When HfN2Sc [No. 166] (wavelength: 633, thickness: 10) is calculated with PBEsol, from the optical spectrum, the ħω_p (Drude) is 6.80 eV.

We ran DFT-r2SCAN on BiGaPt2Zr2 [No. 115] and found that its mean atomic volume is 21.3 Å³/atom.